Task: estimate the GW (G₀W₀@r²SCAN) result for Ba4SrO5 (I4/m).
Answer: computed energy gap 3.49 eV

Q: What does mTASK give for CdHgS2 (P-4m2)?
A: The computed energy gap is 1.52 eV.

Task: estimate the HSE result for C15 Cr2Nb (+0.8% uniaxial strain along [001]).
Answer: computed energy gap 0.00 eV

Task: estimate the LDA result for Ti2Ni3 (C2/m) (on the lattice of Ti2Au3).
Answer: computed energy gap 0.00 eV

Q: What does GAM give for NaCaLaBr6 (P3) (remark: doubtful)?
A: The computed energy gap is 1.86 eV.

Task: estimate the LAK result for AlCaYZn (P4mm).
Answer: computed energy gap 0.00 eV

Task: estimate the HSE result for GePb2Si2C4Sn (P1).
Answer: computed energy gap 1.20 eV

Task: estimate the HSE result for BiFTe (P63mc).
Answer: computed energy gap 1.79 eV

Q: What does r²SCAN give for Cd3LiNaO4 (Cm)?
A: The computed energy gap is 0.93 eV.

Q: What does DD-r²SCANH give for NaK2Cl3 (I4/mmm)?
A: The computed energy gap is 8.70 eV.

Task: estimate the HSE result for Cs2NaSe2TaTe2 (C2).
Answer: computed energy gap 2.43 eV

Q: What does HSE give for Zr2TaNbGe2 (P-4m2)?
A: The computed energy gap is 0.00 eV.

Q: What does HSE give for BaSrTe2 (R3m)?
A: The computed energy gap is 2.46 eV.

Q: What does HSE give for CrH5KRb (Pmmm) (remark: not the ground state)?
A: The computed energy gap is 3.15 eV.

Q: What does HSE give for Ca2LaY (P4mm)?
A: The computed energy gap is 0.00 eV.

Q: What does HSE give for ScYZn6 (P4/mmm)?
A: The computed energy gap is 0.00 eV.